Simulation summary

Task: estimate the LDA result for a neutral Ge vacancy (site 2 of 3) in Ge7Si (R3) (32-atom cell) (remark: doubtful).
Answer: electronic density of states near the Fermi level (within about 0.4 eV) 0.225 states/eV per atom

Q: What does PBEsol give for face-centered cubic gold (remark: doubtful)?
A: The electronic density of states near the Fermi level (within about 0.4 eV) is 0.275 states/eV per atom.